formula & space group & system & functional & remark & top zone-centre optical mode [cm-1] \\
\hline
CsLiClBr & R3m & - & PET-OMat-S+D3(BJ) (machine-learned potential) & without LO-TO splitting & 254 \\
Ni₄GeSi₃ & Pm & - & PET-OMat-S (machine-learned potential) & without LO-TO splitting & 392 \\
ReO3-type tungsten trioxide & - & +1.5% (110) biaxial strain, out-of-plane dimension fixed & GGA-PBE & without LO-TO splitting & 545 \\
InGaAs₂ & R3m & lattice fixed to that of InGaP₂ & GGA-PBEsol & without LO-TO splitting & 285 \\